HgZn5S4Se2 in P3m1 was studied in r2SCAN meta-GGA, where its effective mass of electrons equals 0.16 m0.

Within TASK, ordered Ba0.5Sr0.5SO4 in P-3m1 is found to have an effective mass of electrons of 0.71 m0.

Within r2SCAN meta-GGA, PbGaAlS4 in P4/nbm is found to have an effective mass of electrons of 0.24 m0.

Within N12, ordered ZnS0.75Te0.25 in Cm is found to have an effective mass of electrons of 0.19 m0.

Within mBJ, NaCu2VSe4 in P-42m (remark: doubtful) is found to have an effective mass of electrons of 3.48 m0.

Rb2Ba2BiSb in P-4m2 was studied in r2SCAN meta-GGA, where its effective mass of electrons equals 0.23 m0.

Cd4BeS4Se in R3m was studied in r2SCAN meta-GGA, where its effective mass of electrons equals 0.17 m0.

Within r2SCAN meta-GGA, Na3Sr3P2Sb in P-62m is found to have an effective mass of electrons of 0.26 m0.